Calculated properties

C16Co2F24Se8 in P-1, no. 2
functional: rVV10
lowest optical phonon at the zone centre (negative if imaginary): -98.48 cm⁻¹

Mn3Mg3Se2Te4 in Cm
functional: SevenNet-l3i5 (machine-learned potential)
lowest optical phonon at the zone centre (negative if imaginary): 38.93 cm⁻¹

Se2SnSr in P4/mmm, no. 123
functional: PBEsol
lowest optical phonon at the zone centre (negative if imaginary): -50.70 cm⁻¹

Cu2LaLuNi2 in P-3m1, no. 164
functional: PET-OMat-S (machine-learned potential)
lowest optical phonon at the zone centre (negative if imaginary): 66.15 cm⁻¹

C4H10Br2CuN10 in P-1, at 8 GPa
functional: rVV10
lowest optical phonon at the zone centre (negative if imaginary): 76.27 cm⁻¹

In2AlP3 in Imm2, on the lattice of In2AlAs3
functional: PET-OMat-S+D3(BJ) (machine-learned potential)
lowest optical phonon at the zone centre (negative if imaginary): 71.90 cm⁻¹

FeNi2Sb in Fm-3m
functional: PET-OMat-S (machine-learned potential)
remark: not the ground state
lowest optical phonon at the zone centre (negative if imaginary): 121.1 cm⁻¹

Co2Fe4MnNi in I4/mmm, no. 139
functional: r²SCAN
lowest optical phonon at the zone centre (negative if imaginary): 157.1 cm⁻¹

AsCl5 (arsenic pentachloride) in P21/c, no. 14
functional: rVV10
lowest optical phonon at the zone centre (negative if imaginary): 27.12 cm⁻¹

Cu6PtTl in P-6m2, no. 187
functional: PET-OMat-S (machine-learned potential)
lowest optical phonon at the zone centre (negative if imaginary): 21.68 cm⁻¹

AlBPSb in P-4m2, no. 115
functional: PET-OMAD-S (machine-learned potential)
lowest optical phonon at the zone centre (negative if imaginary): 54.60 cm⁻¹

ordered CoGe1.5Si0.5 in Aem2, no. 39
functional: PET-OMat-S (machine-learned potential)
lowest optical phonon at the zone centre (negative if imaginary): 118.0 cm⁻¹

Bi4Br2O6Sr in I4/mmm, no. 139
functional: HSE06+D3(BJ)
lowest optical phonon at the zone centre (negative if imaginary): 28.10 cm⁻¹

Ca2CdTe3 in Immm, no. 71
functional: PBEsol
lowest optical phonon at the zone centre (negative if imaginary): -30.43 cm⁻¹

Ag5Cu3 in P2/m, no. 10
functional: PET-OMAD-S (machine-learned potential)
lowest optical phonon at the zone centre (negative if imaginary): 57.17 cm⁻¹

Al6NPAs4 in Pm
functional: MACE-MPA-0 (machine-learned potential)
lowest optical phonon at the zone centre (negative if imaginary): 65.32 cm⁻¹